Computed values

When rhombohedral Ti2PtNiGe2 (R3m) is calculated with mTASK, the electron effective mass m* is 2.83 mₑ.

When orthorhombic Lu2S3 (Pnma) (at the lattice parameters of Bi2S3) is calculated with rev-vdW-DF2, the electron effective mass m* is 0.84 mₑ.

We ran DFT-HSE06 on alpha-PbO2-type SnO2 (Pbcn) (-4.5% (100) biaxial strain, out-of-plane dimension fixed) and found that its electron effective mass m* is 0.25 mₑ. As measured, unstrained SnO2 (P42/mnm) has an electron mass of 0.3 m_e (density-of-states).

When orthorhombic BaHfSe3 (Amm2) is calculated with DFT-PBEsol (remark: doubtful: the gap is so narrow that the bands may be inverted), the electron effective mass m* is 0.19 mₑ.